La$_{2}$Rh$_{4}$AgAs$_{3}$ [P$\bar{4}$m2, #115] | WC | density of states within about 0.4 eV of the Fermi energy 0.581 states/eV per atom
Ni$_{5}$AuCu$_{2}$In$_{4}$ [P3m1, #156], silver incorporated on the copper sublattice (AgCu) (next to 3 Au, 5 In and 6 Ni), 1 in every 6 substituted | r2SCAN+rVV10 | density of states within about 0.4 eV of the Fermi energy 0.490 states/eV per atom
La$_{2}$Cu$_{3}$AuAs$_{4}$ [P$\bar{4}$m2, #115] | vdW-DF2 (remark: doubtful) | density of states within about 0.4 eV of the Fermi energy 0.213 states/eV per atom
TiV$_{8}$Mo$_{3}$ [P3m1, #156], manganese incorporated on the vanadium sublattice (Mn$_{V}$) (site 1 of 4), 1 in every 24 substituted | PBEsol | density of states within about 0.4 eV of the Fermi energy 0.810 states/eV per atom